DFT-r2SCAN gives an O atom (bonded to 3 Ga; to 1 In and 2 Ga without the defect; 2.89 Å from the defect) at interstitial H (charge -1; as H on metal; nearest metals In at 1.8 Å, Zn at 2.0 Å, Ga at 2.9 Å, Ga at 3.0 Å and Ga at 3.2 Å) in am-InGaZnO₄ (remark: such values missed their lab check; a learned potential made the glass; usually not the lowest form at this charge; includes a lasting rearrangement of the glass) a ¹⁷O QCC (C_Q) of 5.21 MHz and an electric field gradient asymmetry parameter of 0.67. HSE06 on r2SCAN geometries gives an O atom (bonded to 2 In and 2 Zn; 3.37 Å from the defect) at an O vacancy (charge 0; the missing O was bonded to 1 In and 3 Zn; nearest metals In at 1.5 Å, Zn at 1.8 Å, Zn at 1.9 Å, Zn at 2.6 Å and Zn at 3.0 Å) in amorphous In-Ga-Zn oxide (In:Ga:Zn = 5:1:6) (remark: such values missed their lab check; a learned potential made the glass) a ¹⁷O QCC (C_Q) of 2.83 MHz.